First-principles data

adjacent S vacancies in the same plane of free-standing monolayer 1T-HfS2 | HSE06 (remark: the spin is unsure; such sites, shapes and spins missed their lab check) | net spin moment (charge +2) 0.0 μB
O vacancy with one extra H atom near the interface between (001)-oriented bixbyite In2O3 and an amorphous Al2O3 overlayer, a-Al2O3 side of interface 1, d = 5.2 Å | r2SCAN (remark: one site in one model; one charge is only metastable; the passivant doesn't stay bonded at the defect; includes a wider rearrangement of the stack; the same calculation in HSE06 missed its lab check) | transition level above valence band of bixbyite In2O3 (+3/+2) 5.10 eV | transition level above valence band of bixbyite In2O3 (+3/+1) 2.84 eV
the gas-phase dissociation CrO2Me2 → Cr(O)Me2 + O | CCSD(T)//ωB97X-D3(BJ) (remark: not checked against measurements; some of this molecule's thresholds have a large triples correction) | bond dissociation energy at 0 K 5.57 eV
amorphous In-Zn oxide (In:Zn = 1:3), Zn atom (neighbours O at 1.92, 1.93 and 2.03 Å; H at 1.61 Å; nearest metal Zn at 2.64 Å; 1.61 Å from the defect) at an O vacancy holding two H (charge +1; as two H on metals; the missing O was bonded to 2 In and 2 Zn; nearest metals Zn at 1.8 Å, Zn at 2.4 Å, In at 2.5 Å, In at 2.6 Å and Zn at 2.7 Å) | HSE06 on r²SCAN geometries (remark: a learned potential made the glass; the structure isn't a minimum in HSE06; this form is never the stable one in HSE06) | net s spin on the atom (in its PAW sphere) 0.006 electrons | net p spin on the atom (in its PAW sphere) 0.012 electrons | net d spin on the atom (in its PAW sphere) 0.008 electrons
adsorbed Ta(NH)Br5 on ε-TaN(10-11) (N termination) | r²SCAN+rVV10//rev-vdW-DF2 (remark: the same calculation in rev-vdW-DF2 missed its lab check; some starts fell apart, so it may be short-lived) | formation energy (against Ta(s), HBr(g), NH3(g) and H2(g)) -9.27 eV
ruthenium monosilicide (RuSi) (Pm-3m), under [110] uniaxial tensile stress | PBEsol | true tensile stress (at 1% tensile strain) 2.42 GPa | true tensile stress (at 2.5% tensile strain) 6.30 GPa | true tensile stress (at 5% tensile strain) 12.7 GPa
Mg/Hf co-substituted wurtzite AlN with cation-site fractions of 8.33% Mg and 8.33% Hf, (0001) film, εxx = εyy = 0%, single SQS cell (Al40Mg4Hf4N48), single ferroelectric domain | PBEsol (remark: not checked against measurements) | elastic constant C11 333 GPa | elastic constant C12 138 GPa | elastic constant C13 115 GPa | elastic constant C33 278 GPa | elastic constant C44 100 GPa
isolated neutral O–Ga atom pair, head-on impact, CM-frame energies, lowest electronic state obtained | scalar-relativistic CCSD(T) (remark: not checked against measurements; less sure, as one determinant describes the pair poorly) | distance of closest approach (at 3000 eV) 0.2505 Å
zirconium carbosulfide MAX phase (P6_3/mmc), r2SCAN-relaxed structure | LAK + Boltzmann transport with a constant relaxation time (remark: the same calculation in r2SCAN missed its lab check on Hall coefficients for a constant mean free path; so anisotropic that a polycrystal's value can lie far from the mean) | ordinary weak-field Hall coefficient at 295 K (negative if electron-like) (field along a) -21.5 ×10⁻¹⁰ m³/C | ordinary weak-field Hall coefficient at 295 K (negative if electron-like) (field along c) -8.64 ×10⁻¹⁰ m³/C | ordinary weak-field Hall coefficient at 295 K (negative if electron-like) (averaged over directions) -17.2 ×10⁻¹⁰ m³/C
the gas-phase dissociative electron attachment e⁻ + GaCl2(NHtBu) → GaCl(NHtBu)⁻ + Cl | ωB97M-V//ωB97X-D3(BJ) (remark: not checked against measurements) | thermochemical threshold energy at 0 K 1.98 eV
Cu2O(100) with 5.6 bridging OH/nm² (model of native copper oxide), reaction O-H* + MoCl5 → O-MoCl4* + HCl at a full inhibitor layer of (dimethylamino)trimethylsilane (bound by SiMe3(NMe2) + H* → SiC3H9* + C2H7N; 2.8 per nm²), 1.43 nm² surface unit cell | rev-vdW-DF2//r²SCAN+rVV10 (remark: not checked against measurements; an unconfirmed saddle) | transition-state energy (relative to the separated reactants) 1.61 eV | shift of the transition-state energy by the inhibitor (inhibited less uninhibited surface, each at its best site) 3.10 eV
WCl3Br⁺ → Cl⁺ + WCl2Br in the gas phase | ωB97M-V//ωB97X-D3(BJ) (remark: not checked against measurements) | dissociation energy at 0 K 8.62 eV
Al(C2H5)2Cp adsorbed on Al/Rh-terminated RhAl(110) | optB88-vdW//rev-vdW-DF2 (remark: the same calculation in rev-vdW-DF2 missed its lab check) | formation energy (against Al(C2H5)2Cp(g)) -2.34 eV | formation energy (against Al(s), CH4(g) and H2(g)) 6.08 eV
clean C54 TiSi2(001) surface, Si atom (in H7NSi3; bonded to 3 H and N, and to Ti of the surface) of reacted trisilylamine (split into H8NSi3 (on Si and Ti) and H (on Si and Ti)), coverage 0.64 × 10¹⁴ cm⁻² | r²SCAN ΔSCF on r²SCAN+rVV10 geometries (remark: not checked against measurements; the thin slab distorts; the surface is metastable, as it has a lower form; other products may be lower) | core-level Si 2p3/2 binding-energy shift (relative to Si bonded to 3 H and N in gaseous SiH3(NSi2H6), after adding the adsorbate-free surface's work function) -2.08 eV | initial-state part of the Si 2p3/2 shift (relative to Si bonded to 3 H and N in gaseous SiH3(NSi2H6), after adding the adsorbate-free surface's work function) 0.38 eV | final-state (screening) part of the Si 2p3/2 shift (relative to Si bonded to 3 H and N in gaseous SiH3(NSi2H6), after adding the adsorbate-free surface's work function) -2.46 eV
thermal ALD of Al3Ti on Al-terminated Al3Ti(110) from Ti(CH3CH(CH3)O)4, then AlH3(N(CH3)3), doses: 10 Pa for 2 s then 100 Pa for 10 s, with 5 s purges | a mean-field microkinetic model on optB88-vdW//rev-vdW-DF2 (worse than guessing on published processes) (remark: this model missed its lab check; the model has no sink for the precursor's carbon, so any that stays limits growth; saturation is unsure, as dense layers rebuild the surface; the cycles deposit an excess of the co-reactant's metal, with solid Al2O3 favoured; the co-reactant alone keeps depositing its own metal) | net Al growth per cycle (400 °C) 1.1e+07 atoms/nm² | net Ti growth per cycle (400 °C) 0.00 atoms/nm²
Cd diffusion along the Σ5 (210)[001] symmetric tilt grain boundary in fcc Cu | RPBE (remark: the same calculation in r2SCAN missed its lab check) | activation energy including any defect formation (along [001]) 1.18 eV | activation energy including any defect formation (along [1-20]) 1.18 eV
Si–N bond cleavage in Si(NH2)2(OH)-NHSiH3 (silicon nitride cluster model) via acid hydrolysis with aqueous H3O⁺, 3 extra explicit H2O, [etchant] = 1 M, associative pathway | PBE0-D3(BJ)/SMD//B3LYP-D4 (remark: this method missed its lab check; the change with temperature is unreliable; probably overstates the barrier, as another protonated group would leave first; ωB97M-V's Si-N barriers are far below those from measured etch rates) | log10 of the Eyring rate per bond in s⁻¹ (80 °C, 1 mol/L of etchant) 4.8 | log10 of the Eyring rate per bond in s⁻¹ (160 °C, 1 mol/L of etchant) 6.0
clean (001) surface of germanium with 2×1 periodicity, neutral In atom on Ge's site, surface cell area 1.28 nm² | r²SCAN+rVV10 | mean length of the In atom's bonds to the host (in the top atomic layer) 2.68 Å | mean length of the In atom's bonds to the host (in the second atomic layer) 2.67 Å | mean length of the In atom's bonds to the host (in the third atomic layer (between the dimer rows)) 2.61 Å | mean length of the In atom's bonds to the host (in the fourth atomic layer (between the dimer rows)) 2.59 Å | mean length of the In atom's bonds to the host (in the fourth atomic layer (under a dimer row)) 2.59 Å | mean length of the In atom's bonds to the host (in the sixth atomic layer) 2.57 Å
zinc-blende SiGe (F-43m), C on Si's site next to a vacancy of Si, an ordered alloy, charge -1, spin 1/2, about Cs symmetry, nucleus: C with 4 Ge at 2.07 to 2.09 Å, part of the defect, 4.51 Å from the atom with the most spin | PBEsol on HSE06 geometries (remark: the ground state is unsure; may be spin-contaminated; rough, as it's sensitive to the k-mesh) | isotropic ¹³C hyperfine coupling a -2.31 MHz | axial ¹³C hyperfine coupling b (A∥ = a + 2b) -0.23 MHz
amorphous In-Ga-Zn oxide (In:Ga:Zn = 2:1:1), O atom (bonded to 2 In, 1 Ga and 1 Zn; 2.59 Å from the defect) at an O vacancy holding two H (charge 0; as two H on metals; the missing O was bonded to 2 In and 2 Zn; nearest metals Zn at 2.0 Å, In at 2.1 Å, In at 2.2 Å, Zn at 2.5 Å and Zn at 3.4 Å) | LAK on r²SCAN geometries (remark: such values missed their lab check; a learned potential made the glass) | quadrupole coupling C_Q of ¹⁷O -2.71 MHz
am-In2O3, O atom (bonded to 4 In; 3.74 Å from the defect) at interstitial H (charge +1; as a hydroxyl; nearest metals In at 2.6 Å, In at 2.6 Å, In at 2.8 Å, In at 2.8 Å and In at 3.5 Å) | r2SCAN (remark: such values missed their lab check; a learned potential made the glass) | quadrupole coupling C_Q of ¹⁷O -3.00 MHz | field-gradient asymmetry η 0.52
OH-terminated m-HfO2(-111) (terminal OH: 2.3 nm⁻², bridging OH: 2.3 nm⁻²), S atom (bonded to H and C, and to Hf of the surface; donating an H bond to O) of intact adsorbed EtSH, coverage 0.76 × 10¹⁴ cm⁻² | r²SCAN ΔSCF on r²SCAN+rVV10 geometries (remark: not checked against measurements) | core-level S 2p3/2 binding-energy shift (relative to S bonded to H and C in gaseous EtSH) -1.00 eV | initial-state part of the S 2p3/2 shift (relative to S bonded to H and C in gaseous EtSH) 0.65 eV | final-state (screening) part of the S 2p3/2 shift (relative to S bonded to H and C in gaseous EtSH) -1.65 eV
isolated neutral S–Au atom pair, lowest electronic state found, interaction energy divided by the bare nuclear Coulomb repulsion | scalar-relativistic r²SCAN (remark: not checked against measurements) | screening function (0.3 Å apart) 0.122 | screening function (0.35 Å apart) 0.0959 | screening function (0.4 Å apart) 0.0761 | screening function (0.45 Å apart) 0.0607 | screening function (0.5 Å apart) 0.0488 | screening function (0.6 Å apart) 0.0327
silicon carbide (SiC) (P6_3mc), indium substituting for silicon at a (0001) quadruple Shockley-type stacking fault, (4,4) in Zhdanov notation,, 4H polytype, Zhdanov notation read towards the Si face, charge state -1 | PBEsol on rescaled r²SCAN geometries (VASP) (remark: not checked against measurements; uncertain by about 0.01 eV from the potential step across the fault) | segregation energy (on the site nearest the fault plane, negative if bound, from the bulk's hexagonal site, from the side of the polar fault on which the guest's energy is lower) 0.122 eV